Computed values

Crystal & Space group & Case & Method & Remark & Energy of substitution [eV] \\
\hline
SiGe & P-6m2 & Sn substituting for Ge (site 1 of 3), 1 in 24 & N12 & doubtful: it includes the strain energy of another functional's geometry & 0.5 \\
SnGaMg$_{5}$ & P4/mmm & Al incorporated on the Ga sublattice, 1 out of 8 & GGA-PBEsol & - & 0.7 \\